{"formula": "Tl3CrO3", "sg": "P63/m", "xc": "r2SCAN", "net magnetic moment [μB/atom]": 0.00}
{"formula": "BaLaFeO3", "sg": "R-3m, #166", "xc": "r²SCAN+U", "density [g/cm³]": 5.48}